DFT results

Crystal; Space group; Case; Functional; Four-phonon scattering fraction for heat-carrying modes at 900 K from the Boltzmann transport equation with r2SCAN [%]; Λ_50 at 900 K (phonon BTE, r2SCAN) [nm]
CrGeO4; I4_1md; temperature: 900; r2SCAN; 7.0; 14.2